Calculated properties

With LAK on r2SCAN geometries, we obtain for an O atom (bonded to 1 In, 1 Ga and 1 Zn; 3.24 Å from the defect) at an O vacancy (charge +2; the missing O was bonded to 1 In, 2 Ga and 1 Zn; nearest metals In at 2.2 Å, Zn at 2.4 Å, Ga at 2.5 Å, Ga at 2.8 Å and In at 3.1 Å) in non-crystalline InGaZnO4 formed by cooling at 3 kelvin per picosecond (remark: such values missed their lab check; a learned potential made the glass) a ¹⁷O quadrupole coupling C_Q (eQV_zz/h) of 5.28 MHz.
Calculations on an O atom (bonded to 1 In and 3 Zn; 2.85 Å from the defect) at an O vacancy holding one H (charge -1; as H on metal; the missing O was bonded to 2 Ga and 1 Zn; nearest metals Ga at 1.6 Å, Zn at 2.0 Å, In at 3.0 Å, Zn at 3.2 Å and Zn at 3.4 Å) in In-Ga-Zn oxide (amorphous, 1:1:2 metal atomic ratio) with HSE06 on r2SCAN geometries (remark: such values missed their lab check; a learned potential made the glass; it may ionize in a larger cell; metals trap two of the electrons, and in HSE06 such forms are almost never as stable as charge +1; includes a lasting rearrangement of the glass) yield a ¹⁷O quadrupole coupling C_Q (eQV_zz/h) of -2.31 MHz.
With LAK on r2SCAN geometries, we obtain for an O atom (bonded to 1 In and 2 Zn at 1.86 to 2.06 Å) in In-Ga-Zn oxide (amorphous, 4:2:3 metal atomic ratio) (melt-quench model no. 3, without defects) (remark: such values missed their lab check; a learned potential made the glass; the sign means little, as η is near 1) a ¹⁷O quadrupole coupling C_Q (eQV_zz/h) of -3.21 MHz.
With HSE06 on r2SCAN geometries, we obtain for an O atom (bonded to 4 In; 2.61 Å from the defect) at an O vacancy holding two H (charge 0; as two H on metals; the missing O was bonded to 3 In and 1 Zn; nearest metals In at 2.1 Å, In at 2.2 Å, Zn at 2.3 Å, In at 3.1 Å and In at 3.2 Å) in amorphous In-Ga-Zn oxide (In:Ga:Zn = 10:1:1) (remark: such values missed their lab check; a learned potential made the glass) a ¹⁷O quadrupole coupling C_Q (eQV_zz/h) of -3.10 MHz.
With LAK on r2SCAN geometries, we obtain for an O atom (bonded to 2 In and 1 Ga; 3.03 Å from the defect) at an O vacancy (charge 0; the missing O was bonded to 2 In, 1 Ga and 1 Zn; nearest metals In at 1.4 Å, Ga at 1.6 Å, In at 2.5 Å, Zn at 2.6 Å and Ga at 3.7 Å) in In-Ga-Zn oxide (amorphous, 1:3:2 metal atomic ratio) (remark: such values missed their lab check; a learned potential made the glass) a ¹⁷O quadrupole coupling C_Q (eQV_zz/h) of 4.08 MHz.
With r²SCAN, we obtain for an O atom (bonded to 1 Ga and 2 Zn; 3.05 Å from the defect) at an O vacancy (charge 0; the missing O was bonded to 2 Ga and 1 Zn; nearest metals Ga at 1.5 Å, Ga at 1.6 Å, Zn at 2.1 Å, Zn at 3.4 Å and Ga at 3.5 Å) in In-Ga-Zn oxide (amorphous, 1:2:1 metal atomic ratio) (remark: such values missed their lab check; a learned potential made the glass) a ¹⁷O quadrupole coupling C_Q (eQV_zz/h) of 5.02 MHz and a quadrupolar asymmetry of 0.32.
With HSE06 on r2SCAN geometries, we obtain for an O atom (neighbours Zn at 2.00 Å (which has 4 O), Zn at 2.03 Å (4 O), Zn at 2.07 Å (4 O), In at 2.21 Å (6 O); 3.42 Å from the defect) at an O vacancy holding one H (charge +1; as H on metal; the missing O was bonded to 1 In and 3 Zn; nearest metals Zn at 1.9 Å, In at 1.9 Å, Zn at 2.1 Å, Zn at 2.6 Å and Zn at 3.3 Å) in indium zinc oxide (amorphous, 1 In per 1 Zn) (remark: such values missed their lab check; a learned potential made the glass) a ¹⁷O quadrupole coupling C_Q (eQV_zz/h) of 2.90 MHz and a quadrupolar asymmetry of 0.69.
With r2SCAN with semicore states, we obtain for an O atom (bonded to 2 In and 2 Zn at 1.94 to 2.16 Å) in In-Ga-Zn oxide (amorphous, 5:1:6 metal atomic ratio) (melt-quench model no. 2, without defects) (remark: such values missed their lab check; a learned potential made the glass) a ¹⁷O quadrupole coupling C_Q (eQV_zz/h) of -1.54 MHz.
Calculations on an O atom (bonded to 3 In and 1 Zn; 3.11 Å from the defect) at interstitial H (charge -1; as H on metal; nearest metals In at 1.9 Å, In at 2.3 Å, Zn at 2.6 Å, Zn at 2.9 Å and In at 3.2 Å) in indium zinc oxide (amorphous, 5 In per 1 Zn) with r²SCAN (remark: such values missed their lab check; a learned potential made the glass; usually not the lowest form at this charge; the sign means little, as η is near 1) yield a ¹⁷O quadrupole coupling C_Q (eQV_zz/h) of -1.59 MHz and a quadrupolar asymmetry of 0.92.
With HSE06 on r2SCAN geometries, we obtain for an O atom (bonded to 1 In, 1 Ga and 1 Zn; 3.35 Å from the defect) at interstitial H (charge +1; as a hydroxyl; nearest metals Ga at 2.4 Å, In at 2.6 Å, In at 2.7 Å, In at 2.8 Å and In at 3.1 Å) in amorphous In-Ga-Zn oxide (In:Ga:Zn = 2:1:3) (remark: such values missed their lab check; a learned potential made the glass) a ¹⁷O quadrupole coupling C_Q (eQV_zz/h) of 5.31 MHz.
With r²SCAN, we obtain for an O atom (bonded to 2 Ga and 2 Zn at 1.95 to 2.02 Å) in In-Ga-Zn oxide (amorphous, 1:4:1 metal atomic ratio) (melt-quench model no. 2, without defects) (remark: such values missed their lab check; a learned potential made the glass) a ¹⁷O quadrupole coupling C_Q (eQV_zz/h) of 3.09 MHz and a quadrupolar asymmetry of 0.55.
With HSE06 on r2SCAN geometries, we obtain for an O atom (bonded to 2 In and 2 Zn; 2.72 Å from the defect) at interstitial H (charge -1; as H on metal; nearest metals In at 1.8 Å, In at 2.0 Å, In at 2.8 Å, In at 3.0 Å and In at 3.4 Å) in In-Ga-Zn oxide (amorphous, 3:1:2 metal atomic ratio) (remark: such values missed their lab check; a learned potential made the glass; usually not the lowest form at this charge; includes a lasting rearrangement of the glass) a ¹⁷O quadrupole coupling C_Q (eQV_zz/h) of 1.62 MHz.
Calculations on an O atom (bonded to 2 In and 2 Zn at 1.90 to 2.22 Å) in indium zinc oxide (amorphous, 1 In per 3 Zn) (melt-quench model no. 1, without defects) with LAK on r2SCAN geometries (remark: such values missed their lab check; a learned potential made the glass) yield a ¹⁷O quadrupole coupling C_Q (eQV_zz/h) of 1.25 MHz.
With r²SCAN, we obtain for an O atom (bonded to 3 Ga; to 4 Ga without the defect; 2.40 Å from the defect) at interstitial H (charge -1; as H on metal; nearest metals Ga at 1.6 Å, Ga at 2.2 Å, Ga at 2.5 Å, Ga at 2.6 Å and Ga at 3.2 Å) in glassy Ga2O3 (remark: such values missed their lab check; a learned potential made the glass; usually not the lowest form at this charge; includes a lasting rearrangement of the glass) a ¹⁷O quadrupole coupling C_Q (eQV_zz/h) of 4.72 MHz and a quadrupolar asymmetry of 0.62.
With r²SCAN, we obtain for an O atom (bonded to 2 In, 1 Ga and 1 Zn; 3.99 Å from the defect) at an O vacancy holding one H (charge +1; as H on metal; the missing O was bonded to 3 In and 1 Zn; nearest metals Zn at 1.8 Å, In at 2.2 Å, In at 2.3 Å, In at 2.5 Å and In at 3.6 Å) in amorphous In-Ga-Zn oxide (In:Ga:Zn = 5:1:3) (remark: such values missed their lab check; a learned potential made the glass) a ¹⁷O quadrupole coupling C_Q (eQV_zz/h) of 1.84 MHz and a quadrupolar asymmetry of 0.82.
Calculations on an O atom (bonded to 1 In and 2 Ga; 2.64 Å from the defect) at an O vacancy holding one H (charge -1; as H on metal; the missing O was bonded to 3 Ga; nearest metals Ga at 2.1 Å, Ga at 2.2 Å, Ga at 2.3 Å, Ga at 3.1 Å and Ga at 3.7 Å) in indium gallium oxide (amorphous, 1 In per 5 Ga) with r²SCAN (remark: such values missed their lab check; a learned potential made the glass; metals trap two of the electrons, and in HSE06 such forms are almost never as stable as charge +1; includes a lasting rearrangement of the glass) yield a ¹⁷O quadrupole coupling C_Q (eQV_zz/h) of 6.72 MHz and a quadrupolar asymmetry of 0.49.
With r²SCAN, we obtain for an O atom (bonded to 1 Ga and 3 Zn; 2.83 Å from the defect) at an O vacancy (charge 0; the missing O was bonded to 1 Ga and 2 Zn; nearest metals Ga at 1.6 Å, Zn at 1.6 Å, Zn at 1.7 Å, Zn at 3.2 Å and Ga at 3.3 Å) in gallium zinc oxide (amorphous, 1 Ga per 5 Zn) (remark: such values missed their lab check; a learned potential made the glass) a ¹⁷O quadrupole coupling C_Q (eQV_zz/h) of -1.72 MHz and a quadrupolar asymmetry of 0.66.
Calculations on an O atom (bonded to 2 In and 2 Ga; 3.55 Å from the defect) at interstitial H (charge +1; as a hydroxyl; nearest metals In at 2.4 Å, In at 2.6 Å, In at 2.7 Å, In at 2.7 Å and Ga at 2.9 Å) in indium gallium oxide (amorphous, 2 In per 1 Ga) with r²SCAN (remark: such values missed their lab check; a learned potential made the glass; the sign means little, as η is near 1) yield a ¹⁷O quadrupole coupling C_Q (eQV_zz/h) of -2.48 MHz and a quadrupolar asymmetry of 0.97.
Calculations on an O atom (bonded to 1 Ga and 3 Zn; 3.01 Å from the defect) at interstitial H (charge +1; as a hydroxyl; nearest metals Ga at 2.2 Å, Zn at 2.4 Å, Zn at 2.5 Å, Zn at 2.6 Å and Ga at 2.7 Å) in gallium zinc oxide (amorphous, 1 Ga per 1 Zn) with LAK on r2SCAN geometries (remark: such values missed their lab check; a learned potential made the glass) yield a ¹⁷O quadrupole coupling C_Q (eQV_zz/h) of 2.37 MHz.